Task: estimate the rev-vdW-DF2//r2SCAN+rVV10 result for the reaction MoCl5 → MoCl4* + Cl* at a full inhibitor layer of pyridine (bound by pyridine → C5H4N* + ½ H2; 4.6 per nm²) on bare Mo(110) (1.54 nm² cell) (remark: not checked against measurements; other bonds change too).
Answer: reaction energy (from the separated reactants to the adsorbed products) -1.68 eV

Task: estimate the optB88-vdW//rev-vdW-DF2 result for the elementary step CH3C(CH2)O* + O* → CH2C(CH2)O* + OH* on Ru(10-15) (remark: not checked against measurements).
Answer: reaction energy (each species adsorbed separately) 0.12 eV

Q: What does RPBE//rev-vdW-DF2 give for the reaction of adsorbed Al(CH3)2 with adsorbed RhCl(CO)2 to form adsorbed Al(CH3)2Cl and Rh(CO)2 on Rh(111) (remark: this method puts whole depositions too far uphill)?
A: The reaction energy (each species adsorbed separately) is 0.13 eV.

Q: What does HSE06-D3(BJ)//r2SCAN+rVV10 give for the reaction [C4H12NSi]* + Ru(PhEt)(Et-chd) → [C4H12NSi]Ru(PhEt)* + Et-chd (Ru(PhEt)(Et-chd) = (1-ethyl-1,4-cyclohexadiene)(ethylbenzene)ruthenium) at a full inhibitor layer of bis(dimethylamino)dimethylsilane (bound by SiMe2(NMe2)2 + H* → SiC4H12N* + C2H7N; 2.1 per nm²) on amorphous SiO2 with 4.1×10¹⁴ OH/cm² (in-plane cell area 1.45 nm²) (remark: not checked against measurements; one patch of a glass that a learned potential made; the separated products may be too high; the slab has a lower form)?
A: The reaction energy (from the separated reactants to the separated products) is 2.04 eV.